First-principles data

When a surface Ir atom (bonded to H and 9 Ir, and to Si of the adsorbate; 0.2 Å above the adsorbate-free surface's top heavy atom; one of 2 alike) beside reacted SiH3 (split into SiH (on Ir) and 2 × H (on Ir)) on bare Ir(111) (coverage 0.98 per nm²) is calculated with r2SCAN+rVV10 (remark: other products may be lower), the Ir–H bond length is 1.60 Å, the shortest Ir–Ir bond is 2.67 Å, the largest bond length d(Ir–Ir) is 2.88 Å and the surface–adsorbate Ir–Si bond length is 2.33 Å.